[PET-OMAD-S (machine-learned potential)] Ga2Pd9Ta (P4/mmm), V_Pd (q = 0) (site 4 of 4), 48-atom supercell, elemental reference states: ΔEf = 1.98 eV
[PET-OMAD-S (machine-learned potential)] ordered CaPd2Sn0.5Si1.5 (P-4m2), As_Sn, substituted fraction x = 1/4: substitution energy = -0.12 eV
[DFT (PBEsol)] PtBa6S5 (C2/m): calculated Eg (direct) = 2.533 eV
[r2SCAN+SOC] In2La6C (Fm-3m), In_La (q = 0), 36-atom supercell: electronic DOS in a window of about ±0.4 eV centered on the Fermi energy = 0.905 states/eV per atom
[hybrid DFT (HSE06)] ScSr2O3Cl(100) surface (P4/nmm), 4.1 Å thick layer: CBM depth below vacuum = 1.79 eV
[DFT (PBEsol)] AlNi3U2(10-10) surface (P6_3/mmc), 8.9 Å thick layer: E_vac − EF = 3.39 eV
[optPBE-vdW] Ag2Pd9Fe (P4/mmm), V_Pd (q = 0) (site 2 of 4), 24-atom supercell, elemental reference states (remark: doubtful: it includes the strain energy of another functional's geometry): ΔEf = 0.88 eV
[PBEsol+DMFT] TaTe4 (Cccm), Cr_Ta, substituted fraction x = 1/8: maximum PM-phase persistent d-shell moment = 0.899 μ_B, largest unscreened (instantaneous) d-shell local moment = 2.179 μ_B